At the optB86b-vdW level, Sn replacing As in AuTi4AsN2 [P-6m2, #187] (1/4 substitution) (remark: doubtful: it includes the strain energy of another functional's geometry) shows a substitution energy E_sub of 1.5 eV.

At the DFT (LDA) level, La substituting for Y in Mg3Y3RhCuZn [P3] (1 in 9) (remark: doubtful: it includes the strain energy of another functional's geometry) shows a substitution energy E_sub of 0.2 eV.

At the DFT-PBEsol level, Bi replacing Mn in magnesium manganese hafnium selenide (MgMnHfSe4) [Imma, #74] (1/4 substitution) shows a substitution energy E_sub of 0.3 eV.

According to DFT (LDA), Zn replacing Mg in magnesium carbide (Mg2C3) [C2/m, #12] (1/24 substitution) (remark: doubtful: it includes the strain energy of another functional's geometry) has a substitution energy E_sub of 1.6 eV.

According to DFT-PBEsol, Nb substituting for Ta (8-fold site) in TaMo [I4/mmm] (1 in 16) has a substitution energy E_sub of 0.1 eV.

According to DFT-HSE06, Se substituting for P in HgAsP [R3m] (1 in 16) (remark: doubtful: it includes the strain energy of another functional's geometry) has a substitution energy E_sub of 2.0 eV.

At the DFT-HSE06 level, Ge replacing Ga in barium gallium oxide (BaGa2O4) [Ama2, #40] (1/12 substitution) (remark: doubtful: it includes the strain energy of another functional's geometry) shows a substitution energy E_sub of 2.5 eV.

At the DFT-r2SCAN level, Au substituting for Zn in ZnTe [P6422] (1 in 12) (remark: doubtful) shows a substitution energy E_sub of 1.2 eV.

At the DFT-PBEsol level, Gd replacing La in lanthanum iridium tin antimonide (La2Ir4Sn3Sb) [C222, #21] (1/6 substitution) shows a substitution energy E_sub of 0.4 eV.

According to PET-OMAD-S (machine-learned potential), Si replacing Ge in zirconium palladium aluminum germanide (Zr3PdAl3Ge2) [P31m, #157] (1/6 substitution) has a substitution energy E_sub of -0.3 eV.

At the DFT-HSE06 level, Cs substituting for Fr in Fr2AgAsBr6 [Fm-3m] (1 in 8) shows a substitution energy E_sub of -0.2 eV.

At the DFT-PBEsol level, Co replacing vanadium in magnesium vanadium oxide (MgV2O4) [I41/amd, #141] (1/8 substitution) shows a substitution energy E_sub of 3.0 eV.

According to DFT-r2SCAN, Ge replacing Sb in Zn3SbI3 [Pm, #6] (1/4 substitution) has a substitution energy E_sub of 1.2 eV.

According to r²SCAN+D3(BJ), Br replacing Se (site 6 of 7) in ordered Sn0.75Ge0.25S0.25Se1.75 [P3m1, #156] (1/21 substitution) has a substitution energy E_sub of -0.3 eV.

According to DFT-HSE06, Si replacing Ge in ZnCu2GeS2Te2 [Fmm2, #42] (1/4 substitution) has a substitution energy E_sub of -0.4 eV.

According to PBEsol+D3(BJ), Si replacing Sb in potassium barium antimonide (KBaSb) [F-43m, #216] (1/8 substitution) (remark: doubtful: it includes the strain energy of another functional's geometry) has a substitution energy E_sub of 2.7 eV.